We ran r2SCAN on In3 O14 Sc1 Si4 [No. 166] (remark: doubtful: the cell and its end members may not have kept one structure) and found that its energy of mixing from In2Si2O7 and Sc2Si2O7 in the Fd-3m structure is 7.045 meV/atom.